First-principles data

Ti3Se4 in P63/m, point defect Mo_Ti, 1 in 12; r²SCAN; substitution energy 2.08 eV
ZnCoZr in P-62m; r²SCAN; density of states within about 0.2 eV of the Fermi level 0.904 states/eV per atom
ScIn2AlN4 in R3m, (11-20) surface, 6.3 Å film; r²SCAN; mean distance to the nearest neighbour 2.050 Å; distance between the film's outermost nuclei 4.953 Å; shortest distance between two atoms 1.849 Å
ErNaO2 in R-3m; PBEsol; largest spin moment on one atom 2.853 μB
Sc8C2N3 in C2/m; HSE06 (remark: doubtful: it includes the strain energy of another functional's geometry); energy of formation -1.25 eV per atom
NaO3Cl in P213, point defect Mg_Na, 1 in 8; HSE06 (remark: doubtful: it includes the strain energy of another functional's geometry); substitution energy 2.64 eV
Rh4NiSi2 in R-3m; PBEsol; lowest optical phonon at the zone centre (negative if imaginary) 141.9 cm⁻¹
Sn2Ru in I4/mcm; BLYP; density of states within about 0.4 eV of the Fermi level 0.812 states/eV per atom
CoMgO3 in R-3, (0001) facet, 18.0 Å film; vdW-DF (remark: doubtful: it includes the strain energy of another functional's geometry); surface energy 1.16 J/m²
CaBa11Si24 in R-3m; mBEEF; density of states within about 0.4 eV of the Fermi level 0.510 states/eV per atom
Hg2MgZn7Se2Te8 in Cm; PBEsol; volume 28.5 Å³ per atom
NiAs-type AlAs in P63/mmc, point defect Na_Al, 4.17% Na; r²SCAN+SOC; density of states within about 0.4 eV of the Fermi level 0.268 states/eV per atom